DFT results

- bixbyite In2O3 (Ia-3), C interstitial (C_i): DFT-r2SCAN Bader charge of the C atom (defect charge +4) 2.30 e, Bader charge of the C atom (defect charge +2) 1.23 e
- surface reaction MoO2F2(ads) + B(ads) → MoO2F(ads) + BF(ads) on Mo(110) bearing 23.2 preadsorbed B per nm², slab area 1.12 × 10⁻¹⁴ cm² per cell: rev-vdW-DF2 Mo-F distance in the transition state (breaking bond) 2.00 Å, F-B distance in the transition state (forming bond) 1.98 Å, magnitude of the transition state's imaginary frequency (rigid slab) 168 cm-1, net Bader charge on the adsorbate in the transition state -0.14 e, zero-point correction to the forward barrier -0.04 eV
- Ir(C2H4)2Cp adsorbed on Ir(111): rev-vdW-DF2 (remark: this method missed its lab check) formation energy (against Ir(C2H4)2Cp(g)) -1.07 eV, formation energy (against Ir(s), CH4(g) and H2(g)) 9.72 eV
- gas-phase ion-pair formation e⁻ + As(OEt) → As⁻ + OEt⁺ (rearranged) + e⁻: CCSD(T)//ωB97X-D3(BJ) (remark: not checked against measurements) thermochemical threshold energy at 0 K 8.26 eV
- non-crystalline In–Ga–Zn oxide with [In]:[Ga]:[Zn] = 2:1:2, Ga atom (bonded to 4 O; 2.34 Å from the defect) at an O vacancy (charge +2; the missing O was bonded to 2 Ga and 1 Zn; nearest metals Zn at 2.1 Å, Ga at 2.3 Å, Ga at 2.8 Å, Zn at 3.1 Å and In at 3.1 Å): HSE06 on r2SCAN geometries (remark: such values missed their lab check; a learned potential made the glass) quadrupole coupling C_Q of ⁷¹Ga 21.9 MHz
- non-crystalline In-Zn oxide of metal composition In:Zn = 1:5, Zn atom (neighbours O at 1.91, 1.94, 1.99 and 2.00 Å; nearest metal Zn at 2.88 Å; 5.05 Å from the defect) at an O vacancy (charge +1; the missing O was bonded to 4 Zn; nearest metals Zn at 1.9 Å, Zn at 1.9 Å, Zn at 2.0 Å, Zn at 2.1 Å and Zn at 3.5 Å): DFT-r2SCAN (remark: not checked against measurements; a learned potential made the glass; it may ionize in a larger cell; the isotropic part lacks core polarization; this form is never the stable one in HSE06) isotropic ⁶⁷Zn hyperfine coupling 16.6 MHz, principal ⁶⁷Zn hyperfine value (smallest in size) 15.2 MHz, principal ⁶⁷Zn hyperfine value (middle in size) 15.8 MHz, principal ⁶⁷Zn hyperfine value (largest in size) 18.8 MHz
- TiSi (Pnma), random distribution of Ti on the Si sublattice, concentration 6% on the silicon sublattice, 3.1 per 100 sites overall, frozen ions, orientationally averaged: PBEsol + Kubo-Greenwood (remark: not checked against measurements; may be somewhat high, as the method gives the perfect crystal a resistivity too; the host has few or slow carriers, so it may be off severalfold; run without spin, though such a defect may be magnetic) residual resistivity 157 μΩ cm, residual resistivity per defect concentration 50 μΩ cm per % of sites
- alpha-quartz SiO2, complex of O-site C and the F interstitial (C_O–F_i), charge +1, C1 symmetry, atom: the defect's F, with 1 C as neighbours: DFT-r2SCAN single-atom (Einstein) wavenumber (stiffest axis, with all other atoms held) 873 cm-1, single-atom (Einstein) wavenumber (middle axis, with all other atoms held) 291 cm-1, single-atom (Einstein) wavenumber (softest axis, with all other atoms held) 184 cm-1
- BPSG with an atomic ratio B:P:Si = 3:2:14 (modeled as Si28B6P4O75), one Xe atom, most favorable site in one cell, center to nearest glass atom 2.86 Å before insertion, shortest contact after insertion 3.22 Å for Xe–O: r2SCAN+rVV10 (remark: not checked against measurements; the glass is a bond-switching model) solution energy (from the free gas, negative if bound) -0.02 eV, zero-point correction to the solution energy 0.01 eV
- InTaSe2 (P-6m2), r2SCAN structure: r2SCAN with spin–orbit coupling (remark: the lattice has imaginary phonons at 295 K in one or more functionals) mean Fermi velocity 6.13 ×10⁵ m/s
- bare TiN(100) surface, reaction RuO4 → RuO3* + O* at a full inhibitor layer of pivalic acid (bound by tBuCOOH → C5H9O2* + ½ H2; 3.9 per nm²), cell footprint 1.78 nm², gas pressure set to 10 Pa: transition-state theory on optB88-vdW//r2SCAN+rVV10 (remark: not checked against measurements; each molecule is taken to wait as the bound ion; from a constrained structure, not a true saddle; its electronic state is in doubt; the adsorbed precursor is ionized, so this holds only at about one per cell; the reference layer relaxed to a lower form; the top may be a constrained point on the way into the layer; with estimated vibrations) Arrhenius activation energy of the reaction from the adsorbed state (250 °C) 1.58 eV, log10 of the rate constant of the reaction from the adsorbed state in s⁻¹ (250 °C) -3.2
- TiB2 (P6/mmm), Ti vacancy (V_Ti) diffusion, native-atom diffusion, not impurity diffusion: DFT-r2SCAN relaxation volume (in the lowest state) -1.8 Å³, relaxation volume (at the transition state) 4.3 Å³
- [BF(OH)3]⁻ dissolved in water, tetrahedral geometry, singlet state: ωB97M-V/SMD//B3LYP-D4 with no outer waters Wiberg bond order from B to F 0.63, Wiberg bond order from B to hydroxide 0.79
- interstitial H in amorphous In-Ga-Zn oxide (In:Ga:Zn = 4:2:3), mean over sites: DFT-HSE06 (remark: a learned potential made the glass; not checked against measurements; in r2SCAN it would probably ionise first at some sites) lowest single-hop barrier (charge -1, H moves among the metals) 0.78 eV
- the gas-phase addition MoO2I2 + SiH4 → Mo(SiH3O)(OH)I2: ωB97M-V//ωB97X-D3(BJ) Eckart tunneling factor at the highest transition state (100 °C, singlet path) 6.2, Eckart tunneling factor at the highest transition state (200 °C, singlet path) 2.6, Eckart tunneling factor at the highest transition state (300 °C, singlet path) 1.9, Eckart tunneling factor at the highest transition state (400 °C, singlet path) 1.5
- clean Si(001)-2x1, reaction GeH4(g) → GeH3* + H* (dissociative adsorption; GeH3 goes to the C atom and H to the Si atom) at the two atoms of one dimer (bare Si and bare C), slab model with a 2.36 nm² lateral cell: transition-state theory on r2SCAN+rVV10 (remark: this method missed its lab check on barriers) log10 of the rate constant of crossing the barrier in s⁻¹ (from the adsorbed state, 800 °C) 9.8, log10 of the rate constant of crossing the barrier in s⁻¹ (from the adsorbed state, 1000 °C) 10.1
- gas-phase reaction VO(NMe2)3 → V(O)H(NMe2)2 + MeN=CH2: PBE0-D3(BJ) (remark: not checked against measurements) activation enthalpy at 298 K (one step) 216.7 kJ/mol, activation entropy at 298 K and 1 bar (one step) 1 J/(mol K)
- a regular Si-Si bond with added 2 F near the interface of SiO2 on Si(001) (model 2), 1.9 Å into the Si from interface 1: DFT-HSE06 (remark: one site in one model; the defect moves or rebonds away from this site; this method missed its lab check) isotropic Si-29 hyperfine coupling of the atom with the most spin (charge state +1) -204.9 MHz
- gaseous HfFCl, name: chlorofluorohafnium: ωB97M-V//ωB97X-D3(BJ) (remark: not checked against measurements; spin-contaminated) anion vertical detachment energy 1.27 eV
- gaseous MnMe(CO)2, name: dicarbonyl(methyl)manganese: ωB97M-V//ωB97X-D3(BJ) (remark: spin-contaminated) C 2p share of the extra electron's orbital in the relaxed anion 45 %, O 2p share of the extra electron's orbital in the relaxed anion 25 %, Mn 3d share of the extra electron's orbital in the relaxed anion 24 %, share of the extra electron's orbital in the relaxed anion that lies outside the free atoms' occupied shells 6 %, root-mean-square radius of the extra electron's orbital in the relaxed anion 1.8 Å
- β-Si3N4 (0001) facet functionalized with NH2 at 6.0/nm² and NH at 6.0/nm², Br atom (bonded to Br) of intact adsorbed Br2, adsorption density 0.67 nm⁻²: r2SCAN+rVV10 bond length Br-Br 2.48 Å, height above the adsorbate-free surface's top heavy atom 2.7 Å
- tBuCOOH adsorbed on Co(0001), with a full layer of H in fcc hollows, 1.19 intact molecules per nm²: vdW-DF2 (remark: not checked against measurements) adsorption energy (negative if bound) -0.41 eV
- the fourth intermediate in the aqueous cleavage of the Si-N bond of Si(NH2)2F-NHSiH3 (a cluster model of silicon nitride) by H3PO4, 4 further explicit waters, etchant at 1 mol/L, associative path; at this point: adduct: ωB97M-V/SMD//B3LYP-D4 Si-N Wiberg bond order (bond to the leaving group) 0.63, intrinsic atomic orbital charge on the central Si 1.79 e, intrinsic atomic orbital charge on the leaving N -1.16 e
- Os (P63/mmc), suspended 0.48 nm diameter [10-10]-oriented nanowire, temperature 300 K, axial current flow, 6 atoms in the 1D unit cell: PBEsol on rescaled r2SCAN geometries (remark: not checked against measurements) ballistic conductance (Fermi level shifted by -0.2 eV) 2.70 G₀, ballistic conductance (Fermi level shifted by -0.1 eV) 2.99 G₀, ballistic conductance (Fermi level shifted by +0.1 eV) 3.80 G₀, ballistic conductance (Fermi level shifted by +0.2 eV) 3.57 G₀